Computed values

crystal  space group  system  method  remark  result
MoTa2Ge2Si4  C2  -  DFT-PBEsol  -  average DOS within approximately ±0.2 eV of the Fermi level 0.325 states/eV per atom
calcium iridate  P6322  -  DFT-PBEsol  -  average DOS within approximately ±0.2 eV of the Fermi level 0.551 states/eV per atom
Ca2Pt2GaSn3  Cm  at 0.5 GPa  DFT-r2SCAN  -  average DOS within approximately ±0.2 eV of the Fermi level 0.296 states/eV per atom
V-Cu-In compound VCu6In  P4/mmm  -  r²SCAN+rVV10  not the ground state  average DOS within approximately ±0.2 eV of the Fermi level 0.370 states/eV per atom; spin polarization near E_F -24.14 %; maximum atom-resolved spin moment 1.953 μB
Al4N2AsSb  Pmm2  ε_biax = +1% in the (100) plane  optB88-vdW  -  average DOS within approximately ±0.2 eV of the Fermi level 0.213 states/eV per atom
molybdenum carbide Mo3C2  P4/mbm  -  DFT-r2SCAN  -  average DOS within approximately ±0.2 eV of the Fermi level 0.621 states/eV per atom
hafnium indium carbide Hf2In2C  R-3m  -  HSE12s  -  average DOS within approximately ±0.2 eV of the Fermi level 0.298 states/eV per atom
zirconium gallium phosphide Zr6GaP2  P-62m  ε_biax = -1.5% in the (0001) plane  DFT-r2SCAN  -  average DOS within approximately ±0.2 eV of the Fermi level 0.340 states/eV per atom; strain energy 7.183 meV/atom; avg. in-plane stress (+ = tension) -3.973 GPa
RhNiZnGa  F-43m  +3.6% biaxial strain in the (110) plane, other dimensions held  DFT-r2SCAN  -  average DOS within approximately ±0.2 eV of the Fermi level 0.504 states/eV per atom; average band velocity magnitude at E_F 4.534 10⁵ m/s; strain energy 38.12 meV/atom; avg. in-plane stress (+ = tension) 12.19 GPa
La5Ag4Cd  P4/mmm  -  DFT-r2SCAN  -  average DOS within approximately ±0.2 eV of the Fermi level 0.902 states/eV per atom
ZnGa3  P4/mmm  -  DFT-PBEsol  -  average DOS within approximately ±0.2 eV of the Fermi level 0.395 states/eV per atom; average band velocity magnitude at E_F 11.95 10⁵ m/s
CuO2F  C2221  -  DFT (LDA)  -  average DOS within approximately ±0.2 eV of the Fermi level 0.184 states/eV per atom
Pb2Co2Ir2FeMn  P-4m2  fixed MnFeIr2Co2Ga2 cell  BEEF-vdW  -  average DOS within approximately ±0.2 eV of the Fermi level 0.977 states/eV per atom; spin polarization near E_F -61.42 %; maximum atom-resolved spin moment 3.394 μB
Ta3Zr2Fe2  C2/m  -  r²SCAN+SOC  -  average DOS within approximately ±0.2 eV of the Fermi level 0.822 states/eV per atom
Ti4CN  Cmmm  -  optB88-vdW  -  average DOS within approximately ±0.2 eV of the Fermi level 0.599 states/eV per atom
Ce-Cu-Pb compound CeCu2Pb2  I4/mmm  -  DFT-r2SCAN  doubtful: the cells may be in different spin or electronic states, so their differences needn't come from the stated change  average DOS within approximately ±0.2 eV of the Fermi level 0.664 states/eV per atom